DFT results

Crystal & Symmetry & Case & Method & Remark & Result \\
\hline
AgSiY₂ & Amm2, orthorhombic & - & MACE-MPA-0 (machine-learned potential) & without LO-TO splitting & ω_max(Γ) 213 cm-1 \\
Cs₃Li₂P₂Rb & Pm, monoclinic & +3% uniaxial strain parallel to [100] & HSEsol & - & calculated band-gap energy 1.50 eV \\
AlAs₆Ga₅ & P31m, trigonal & - & PET-OMat-S+D3(BJ) (machine-learned potential) & - & enthalpy of formation -0.30 eV/atom \\
Ti2AgAu5 & Cmmm & - & r²SCAN & - & average distance from Ag to its 12 nearest neighbors 2.891 Å \\
ordered Ga₀.₄Al₀.₆N & R3m, rhombohedral & -2.4% (0001) biaxial strain & GGA-PBEsol & - & total energy per atom referenced to zero strain 19.57 meV atom⁻¹; ⟨σ∥⟩ (tension positive) -12.36 GPa \\
CdCuLa₂ & Amm2, orthorhombic & - & GGA-PBEsol & - & enthalpy of formation -0.13 eV/atom \\
Ni5GeSi & P4/mmm & - & HSE & - & enthalpy of formation -0.36 eV/atom \\
BiGaO₃ & Cm, monoclinic & pressure: 6 GPa & HISS & - & calculated band-gap energy 3.68 eV \\